Simulation summary

RPBE//r²SCAN+rVV10 gives H-passivated Ge(110) slab, one H per top Ge atom, with 2.9 HCl per square nanometre adsorbed on it (simulation cell with a 1.36 nm² cross-section parallel to the surface) (remark: a rebuilt layer, which a real surface needn't reach; r2SCAN+rVV10 missed its lab check on level shifts) a shift of the vacuum level from the unmodified surface (against the potential deep in the slab) of 0.72 eV.

r²SCAN+rVV10 gives rs-AlN with 8.33 cation% Li and 16.7 cation% Hf (unstressed, disorder represented by a single Al₃₆Hf₈Li₄N₄₈ quasirandom cell) (remark: not checked against measurements) a lattice constant a of 4.168 Å.

PBE0-D3(BJ)//ωB97X-D3(BJ) predicts that WOCl₄(g) + CH₃CH(CH₃)OH(g) → WO(CH₃CH(CH₃)O)Cl₃(g) + HCl(g) (remark: the same calculation in ωB97M-V missed its lab check on activation energies) has an activation enthalpy at 298 K (from separated reactants, singlet path) of -15.7 kJ/mol.

transition-state theory with Eckart tunneling on ωB97M-V//ωB97X-D3(BJ) predicts that the homogeneous gas reaction SiCl(CH₃)₃ + SiF₂ → CH₃SiCl(CH₃)SiF₂CH₃ (bond insertion) (remark: this method missed its lab check on rates; may be far slower at low pressure) has a log10 of the reaction probability per collision (100 °C, high-pressure limit) of -27.5, a log10 of the reaction probability per collision (200 °C, high-pressure limit) of -22.9, a log10 of the reaction probability per collision (300 °C, high-pressure limit) of -19.8 and a log10 of the reaction probability per collision (400 °C, high-pressure limit) of -17.7.

RPBE on rescaled rev-vdW-DF2 geometries gives a single In-for-Si substitution 3.8 Å under the mixed Co–Si termination of CoSi₂(110) (remark: the same calculation in rev-vdW-DF2 missed its lab check on pure metals) a substitution energy (In taken from gaseous InH3 minus 3/2 H2, Si returned to solid Si) of 0.25 eV.

r²SCAN+rVV10 gives perovskite (BaTiO₃)_8 containing 6 Ba-site La and 6 Ti-site Al (one special quasirandom structure, stress-free) (remark: not checked against measurements) an energy relative to 0.25 perovskite BaTiO3 + 0.75 perovskite LaAlO3 of 124.5 meV per formula unit.

r²SCAN+rVV10 gives the etch step Cl(g) → Cl (on its neighbour Si), with none of the surface's bonds parted (the first reaction of Cl• near the Si-Si back bond of (*O)(*Si)(*SiCl)SiCl; O inserted in one of its back bonds) on (2×1)-reconstructed Si(100) carrying one Cl on every dimer atom (simulation cell with a 1.18 nm² cross-section parallel to the surface) (remark: not checked against measurements; without the halogen atom's spin-orbit coupling) an adsorption energy before reaction (negative if bound) of -0.29 eV.

LAK with a full core hole on r²SCAN geometries gives an O atom (neighbours In at 2.06 Å (which has 6 O), In at 2.09 Å (5 O), In at 2.12 Å (6 O), In at 2.36 Å (6 O)) in amorphous InGaO_x (In/Ga = 2/1) (quenched sample no. 4, free of defects, convolved with a 1 eV broadening function, energies calibrated on the observed peak of ZnO) (remark: not checked against measurements; a learned potential made the glass) a peak cross-section of the O K-edge absorption (1st of 4 peaks) of 1.00 Mb, a peak cross-section of the O K-edge absorption (2nd of 4 peaks) of 0.75 Mb, a peak cross-section of the O K-edge absorption (3rd of 4 peaks) of 0.76 Mb and a peak cross-section of the O K-edge absorption (4th of 4 peaks) of 0.41 Mb.

r2SCAN predicts that the boron-germanium pair (B_Si–Ge_Si) in beta-Si₃N₄ (minimum-energy configuration at every charge state) (remark: not checked against measurements) has a relaxation volume (charge 0) of -2.7 Å³.

rev-vdW-DF2 gives an ordered monolayer of the amine C6H7N (R-NH2 → RNH2*, R = phenyl) on bare tetragonal SrTiO3(001), TiO2-ended (surface density 3.3 molecules per nm², 1 in each cell) (remark: this kind of calculation missed its lab check; such changes were mostly too negative) a change in work function on coating (the step in the vacuum level, with no band bending) of -1.47 eV.

r2SCAN predicts that a lanthanum substitutional on silicon in NbSi₂ (P6₂22) (Δμi ≤ 0 and vacancy E_f ≥ 0 as the only bounds on the rich limits, no limits from other compounds) (remark: not checked against measurements) has a solution energy (Nb-rich, La from bulk La) of 3.68 eV and a solution energy (Si-rich, La from bulk La) of 4.48 eV.

r²SCAN on r²SCAN+rVV10 geometries gives a C atom (bonded to 2 H, O and C) of intact adsorbed EtOH on aminated monoclinic HfO₂(001) slab with 3.8 NH₂ and 3.8 OH per nm², both in bridge sites (coverage = 0.95/nm2) (remark: the surface is metastable, as it has a lower form) a Bader charge of C (ground state) of 0.48 e, a Bader charge of C (with the core hole, counting its charge) of -0.62 e and an adsorbate's gain of Bader electrons with the core hole (which overstates the charge transfer) of 0.12.

LAK on r²SCAN geometries gives an In atom (neighbours O at 2.18, 2.19, 2.20, 2.25 and 2.28 Å; H at 2.06 Å; nearest metal Zn at 2.90 Å; 2.06 Å from the defect) at an O vacancy holding one H (charge 0; as H on metal; the missing O was bonded to 2 In and 2 Zn; nearest metals Zn at 1.9 Å, In at 2.0 Å, In at 2.0 Å, Zn at 2.3 Å and Zn at 3.1 Å) in amorphous oxide with a metal composition of In:Ga:Zn = 5:1:6 (remark: not checked against measurements; a learned potential made the glass; it may ionize in a larger cell; the isotropic part lacks core polarization; this form is never the stable one in HSE06) an isotropic ¹¹⁵In hyperfine coupling of 161 MHz, a principal ¹¹⁵In hyperfine value (smallest in size) of 150 MHz, a principal ¹¹⁵In hyperfine value (middle in size) of 151 MHz and a principal ¹¹⁵In hyperfine value (largest in size) of 181 MHz.

HSE06 predicts that the arsenic-zirconium pair (As_Si–Zr_Si) in alpha-quartz SiO₂ (net spin moment: 0 μB for charge +1, 1 μB for charge 0) (remark: one charge is never the lowest (negative U); one vibration describes it poorly; such values missed their lab check) has a Huang Rhys factor (charge +1, from the geometry of charge 0) of 120, an effective phonon energy (charge +1, along the +1/0 configuration coordinate) of 23 meV, a Huang Rhys factor (charge 0, from the geometry of charge +1) of 89, an effective phonon energy (charge 0, along the +1/0 configuration coordinate) of 26 meV and an emission width at 0 K (hole capture at charge 0) of 0.65 eV.

HSE06-D3(BJ)//r²SCAN+rVV10 gives the ligand transfer Cl* + BBr3 → Br* + BClBr2, which hands Br to a top Cu atom (originally bonded to 3 Cl) on CuCl(110) (1.60 nm² cell) (remark: not checked against measurements; includes a rearrangement after desorption; the ligand ends on another atom; the whole slab distorted, so it may not be the real surface) a desorption energy of the gaseous product of -0.20 eV.

HISS gives an O vacancy near the Al₂O₃/As-terminated GaAs(001) interface (a-Al₂O₃, 4.0 Å from interface 1 = upper As-terminated GaAs(001) surface in contact with Al₂O₃, 3×Al coordination) (remark: one site in one model; not converged with the cell's size; a lower structure may be missing; the same calculation in HSE06 missed its lab check) an effective correlation energy U (charge +1) of -1.07 eV.